the reaction H2O* + Cl* → HCl* + OH* on Mo(110) precovered with 5.3 Cl per nm², 1.12 nm² cell by rev-vdW-DF2 (remark: this method missed its lab check on clean surfaces' barriers; the saddle has no imaginary mode on a rigid slab; the layer rearranges into a higher form than its reference, and a lower one may exist; the clean surface's value is doubtful) -> change in apparent activation energy relative to the clean surface, both measured from the gas phase 0.35 eV
beta-Ga2O3 in C2/m, Ca on Ga's site next to In on Ga's site, charge 0, spin 1/2, on the Ga site with 6 O at a mean 2.00 Å and the Ga site with 6 O at a mean 2.00 Å, about C1 symmetry, nucleus: Ga with 4 O at 1.81 to 1.90 Å, 1.9 Å from the atom with the most spin by r²SCAN on HSE06 geometries -> ⁶⁹Ga quadrupole coupling constant 31.8 MHz, net spin within the atom's Voronoi cell -0.006 electrons
c-[CCH2CH2CHCCH2CHCH]* + O* → c-[CCH2CHCHCCH2CHCH]* + OH* on Rh(100) by r²SCAN+rVV10//rev-vdW-DF2 (remark: the same calculation in rev-vdW-DF2 missed its lab check) -> Ea relative to separately adsorbed reactants 1.26 eV
amorphous InGaZnO_x (In/Ga/Zn molar ratio 1/1/2), O atom (bonded to 2 In and 2 Zn; 3.44 Å from the defect) at an O vacancy with one H 4.3 Å away (charge -1; as H on metal; the missing O was bonded to 2 In and 2 Zn; the metals nearest to the vacant site are In at 1.7 Å, Zn at 1.9 Å, Zn at 2.0 Å, Zn at 2.6 Å and Zn at 3.3 Å) by LAK on r²SCAN geometries (remark: such values missed their lab check; a learned potential made the glass; it may ionize in a larger cell; metals trap two of the electrons, and in HSE06 such forms are almost never as stable as charge +1; includes a lasting rearrangement of the glass) -> ¹⁷O quadrupolar coupling constant C_Q 2.75 MHz
gas-phase abstraction TaH3Cp2 + O → TaH2Cp2 + OH by PW6B95-D3(BJ)//ωB97X-D3(BJ) (remark: the same calculation in ωB97M-V missed its lab check on transition metals' reaction enthalpies; strong spin-orbit coupling is left out) -> ΔrH(298 K) -162.9 kJ mol⁻¹
oxygen vacancy complexed with NH in the vicinity of the SiO2/InGaZnO4 interface (both amorphous, model 2), 1.3 Å into the a-InGaZnO4 from interface 2 by TASK (remark: one site in one model; a metastable level in HSE06; the glass itself may hold the carrier; the passivant doesn't stay bonded at the defect; the defect moves or rebonds away from this site; includes a wider rearrangement of the stack; an unsure charge correction; the same calculation in HSE06 missed its lab check) -> (+5/+4) charge transition level above the a-InGaZnO4 VBM 2.31 eV
cadmium selenide in P6_3mc, no. 186, P solute atom at an Se lattice site near the I2 SF on (0001), q = -1 by HSE06 on r²SCAN geometries (VASP) (remark: not checked against measurements; uncertain by about 0.01 eV from the potential step across the fault) -> dopant segregation energy at the site closest to the fault plane, taken from the side of the polar fault with the lower dopant energy, negative values meaning segregation is favored 0.016 eV, dopant segregation energy at the most favorable site near the fault, taken from the side of the polar fault with the lower dopant energy, negative values meaning segregation is favored -0.002 eV
Cl_i in a-In-Ga-Zn-O (In:Ga:Zn = 2:1:1) by HSE06 hybrid DFT (remark: a learned potential made the glass; not checked against measurements; a lower hop is often missed; one hop doesn't show how mobile it is; the sites that gave a value needn't be typical) -> standard deviation over sites of the lowest single-hop barrier for Cl migration, charge -1 0.51 eV
clean (001) face of TiSi2 in the C54 structure, surface Si atom (bonded to 4 Ti and Si, and to Ru of the adsorbate; level with the adsorbate-free surface's top heavy atom) beside intact adsorbed RuCp2, θ = 0.64 nm⁻² by r²SCAN+rVV10 (remark: the thin slab distorts; the surface is metastable, as it has a lower form; partly dissociated, with a bond stretched by over 18%; a bond of the surface opens) -> Si-Ti bond length (min) 2.53 Å, largest bond length d(Si–Ti) 2.87 Å, d(Si–Si) 2.57 Å, Si–Ru(ads) bond length 2.27 Å
gas-phase abstraction reaction of B(CH3)3 with NH2 to give B(CH2)(CH3)2 and NH3 by ωB97X-D3(BJ) -> r_N–H (new bond in product 2) 1.01 Å, MBO of the newly formed N–H bond in product 2 1.00, Hirshfeld atomic charge of N in the second reaction product -0.33 e
SiH3SiH2SiH2 adsorbed on Si-terminated MnP-type RhSi(011) (axes b < a < c) precovered with 10.1 F per nm², 1.58 nm² cell by rev-vdW-DF2 (remark: the surface itself rearranges; the layer has a lower arrangement that the search missed; may include a further rebuilding of the surface) -> shortest interfacial Si–Rh bond, adsorbate Si to surface Rh 2.40 Å, nearest-neighbor distance from adsorbate Si to surface Si 2.73 Å, shortest interfacial H–Rh bond, adsorbate H to surface Rh 1.62 Å, maximum Si-H bond length within the adsorbate 1.80 Å, r_max(Si–Si), adsorbate-internal bonds 2.39 Å
cubic Sc2O3 in Ia-3, Mo on Sc's site, on the 8a site with 6 O neighbours at a mean 2.12 Å by r²SCAN with HSE06 band edges (remark: less sure for a partly filled d or f shell; a charge may not be stable; the host's gap may be too narrow) -> (−/2−) double acceptor level above the valence band 5.67 eV, (−/2−) double acceptor level below the conduction band 0.03 eV
bare GaAs(001)-β2(2×4), reaction CBr4(g) → CBr3* + Br* (dissociative adsorption) at the two atoms of one dimer (bare As and bare As), topmost dimer, cell area 2.55 nm² by RPBE//r²SCAN+rVV10 (remark: not checked against measurements) -> reaction energy relative to the separated reactants 0.15 eV
SiO2(101) (α-cristobalite, 4.9 single silanols/nm²), band of the antisymmetric N-C stretch of CH3 bonded to N (2 modes per cell) at the reacting site after the step Hf-O-H* + Hf(NMe2)4 → Hf-O-Hf(NMe2)3* + HNMe2 (earlier: HfCl4 binds at O-H and loses Cl as HCl, then H2O replaces the grafted group's Cl with OH, releasing HCl (three times)), cell area 1.6 nm² by r²SCAN+rVV10 (remark: such values missed their lab check in r2SCAN+rVV10; the product may have lower forms) -> intensity-weighted ⟨ν̃_harm⟩ 1177 1/cm
Y interstitial in a-Ru50Zr50, relaxed from the largest voids, site-averaged by r2SCAN meta-GGA (remark: a learned potential made the glass) -> net Bader charge on Y in the relaxed resting position 1.35 e, Bader volume of Y at rest 15.5 Å^3, atomic magnetic moment of Y at a local energy minimum 0 Bohr magnetons, shortest interatomic distance from Y after relaxation 2.75 Å
aqueous-phase oxidation by H2O2 of the Si-H bond in silicon modeled as a SiH(SiH3)2-H cluster, stepwise oxidative pathway, 1 M etchant, 4 added explicit waters by ωB97M-V/C-PCM//B3LYP-D4 (remark: this method missed its lab check; the change with temperature is unreliable) -> per-bond log10 TST rate (rate in s⁻¹) for 1 M etchant at T = 80 °C -10.2
ZnO(10-10) (wurtzite), bare then modified, O ⟶ 2 Cl at 4.5 nm⁻², recoil ejection of ZnCl from the surface, ZnCl (bridging ligands included) given a 9.182 eV kick normal to and out of the surface, 1 Zn-O, 2 Zn-Cl and 1 Cl-Zn bonds to the surface, Zn lying 1.23 Å below the top atom, 1.34 nm² lateral cell, 0 K, one MD run, desorbing fragment = kicked atoms with retained ligands, minus any that broke loose by r²SCAN molecular dynamics (remark: may be off, as the trajectory didn't conserve energy well) -> greatest force pulling the departing fragment back 2.78 eV/Å, upward displacement of the departing fragment at the peak retarding force 3.72 Å
V_O + 2F defect close to the orthorhombic Hf0.5Zr0.5O2(100)/amorphous Al2O3 interface, 0.0 Å into the a-Al2O3 from interface 1 by HISS (remark: one site in one model; a metastable level in HSE06; includes a wider rearrangement of the stack; the same calculation in HSE06 missed its lab check) -> Et − EV (+1/0, o-Hf0.5Zr0.5O2) 1.77 eV
Os in P63/mmc, in tension along [10-10], other stresses relaxed by r2SCAN meta-GGA (remark: past the first instability in r2SCAN) -> tensile Cauchy stress σ at a strain of 15% 53.1 GPa, tensile Cauchy stress σ at a strain of 17.5% 53.1 GPa, tensile Cauchy stress σ at a strain of 20% 51.3 GPa
amorphous InGaZnO_x (In/Ga/Zn molar ratio 1/4/1), Ga atom (bonded to 4 O; 3.72 Å from the defect) at an O vacancy holding one H (charge -1; as H on metal; the missing O was bonded to 1 In, 2 Ga and 1 Zn; nearest metals Ga at 1.7 Å, Zn at 2.1 Å, In at 2.3 Å, Ga at 2.6 Å and Ga at 3.4 Å) by HSE06 on r²SCAN geometries (remark: such values missed their lab check; a learned potential made the glass; metals trap two of the electrons, and in HSE06 such forms are almost never as stable as charge +1; includes a lasting rearrangement of the glass) -> gallium-71 quadrupolar coupling C_Q -19.4 MHz
ZrN in Fm-3m, interstitial P, most stable site, P takes a site of N and pushes that atom out, P next to 1 N, host N displaced off the lattice sites, P taken from P2 gas by r2SCAN meta-GGA (remark: not checked against measurements) -> solution energy without ZPE correction 4.74 eV, ZPE-corrected solution energy 4.80 eV
A-lanthanum oxide, substitutional Cu on the La site, charge +2, spin 1, about C1 symmetry, nucleus: O with 3 La at 2.28 to 2.36 Å, 3.23 Å from the atom with the most spin by HSE06 hybrid DFT (remark: a lower, rearranged state exists) -> Fermi contact hyperfine coupling a_iso of ¹⁷O -3.60 MHz, ¹⁷O anisotropic HFCC A_aniso (A∥ = A_iso + 2A_aniso) -3.56 MHz, ¹⁷O quadrupole coupling constant -1.76 MHz, EFG asymmetry parameter η 0.39, net spin within the atom's Voronoi cell 0.049 electrons, PAW-sphere s spin population of the atom 0.001 electrons
4H-silicon carbide, substitutional O on the C site adjacent to substitutional S on the C site, 4H polytype, charge 0, on the C site with 4 Si at 1.89 Å and the C site with 4 Si at 1.88 to 1.90 Å, atom: S with 4 Si at 2.12 to 2.58 Å and 1 O at 2.44 Å, part of the defect by r2SCAN meta-GGA -> S Bader charge q (ground state) -1.52 e
gas-phase dissociation Se(NH2)(NEt2) → Se(NEt2) + NH2 by ωB97M-V//ωB97X-D3(BJ) (remark: not checked against measurements) -> dissociation energy at 0 K 2.19 eV